First-principles data

Calculations on the 180° domain boundary on (11-20) in wurtzite Al0.667Ga0.333N (the armchair inversion boundary, one random arrangement of 240 sites) with LDA on r2SCAN+rVV10 geometries (remark: not checked against measurements) yield a DW energy of 339 mJ/m² and a mean barrier for uniform one-step translation of the domain wall without kinks or nuclei of 310 mJ/m².
With PBEsol on r2SCAN+rVV10 geometries, we obtain for the 180° domain boundary on (10-10) in wurtzite Ga0.917B0.083N (the zigzag inversion boundary IDB*, one random arrangement of 216 sites) (remark: not checked against measurements) a DW energy of 320 mJ/m² and a mean barrier for uniform one-step translation of the domain wall without kinks or nuclei of 526 mJ/m².
Calculations on the 180° domain wall on (010) in polar orthorhombic (Pca21) Zr0.821Ce0.179O2 (with the tetragonal pattern reversed and the polar layers in register, which is locally Pbca, one random arrangement of 168 sites) with r2SCAN+rVV10 (remark: not checked against measurements) yield a DW energy of -17 mJ/m² and a mean barrier for the wall to move one step, held flat (with oxygen crossing the cation plane) of 272 mJ/m².
With PBEsol, we obtain for the 180° domain wall on (010) in polar orthorhombic (Pca21) ZrO2 (with the tetragonal pattern kept and the polar layers in register, at +2% biaxial strain across the polar axis) (remark: not checked against measurements) a DW energy of 239 mJ/m² and a polarisation change across the wall, with oxygen remaining in its cation tetrahedron of 93.1 μC/cm².
Calculations on the 180° domain wall on (10-10) in wurtzite Al0.741Mg0.130Zr0.130N (the zigzag inversion boundary IDB*, one random arrangement of 216 sites) with HSE06 on r2SCAN+rVV10 geometries (remark: not checked against measurements) yield a DW energy of 158 mJ/m² and a mean barrier for uniform one-step translation of the domain wall without kinks or nuclei of 331 mJ/m².
Calculations on the 180° domain boundary on (11-20) in wurtzite SiC (the armchair inversion boundary, at -2% biaxial strain across the polar axis) with LDA on r2SCAN+rVV10 geometries (remark: not checked against measurements) yield a DW energy of 626.3 mJ/m² and a domain-wall migration barrier per unit area of 626.6 mJ/m².
Calculations on the 180° domain boundary on (31-40) in wurtzite AlN (an IDB* with a kink every 3½ cells, whose step moves those kinks, at +2% biaxial strain across the polar axis) with r2SCAN (remark: not checked against measurements) yield a DW energy of 246.4 mJ/m², a domain-wall migration barrier per unit area of 120.0 mJ/m² and a domain-to-domain polarization change, ΔP of 251.0 μC/cm².
With LDA on r2SCAN+rVV10 geometries, we obtain for the 180° domain wall on (010) in polar orthorhombic (Pca21) HfO2 (with the tetragonal pattern kept and the polar layers in register, strained across the polar axis by 0% along a and +3% along b) (remark: not checked against measurements) a DW energy of 369.1 mJ/m².